First-principles data

formula; case; method; remark; result
near-interface Sn_Ga plus H in an a-SiO2/a-InGaZnO4 stack; 6.3 Å into the amorphous InGaZnO4 from interface 1; DFT (r2SCAN); "one site in one model; an unsure charge correction; not checked against measurements"; passivation reaction energy referenced to H2 molecules, with the Fermi level at mid-gap of amorphous InGaZnO4 (negative = exothermic) -1.46 eV
C_Si + H near the 4H-SiC/SiO2 interface (polar faces); 0.8 Å into the 4H-SiC from interface 1, the Si face, (0001), of 4H-SiC against SiO2; DFT (r2SCAN); "one site in one model; the passivant doesn't stay bonded at the defect; not checked against measurements"; passivation energy (negative if exothermic) relative to molecular H2, for EF at the 4H-SiC mid-gap -0.37 eV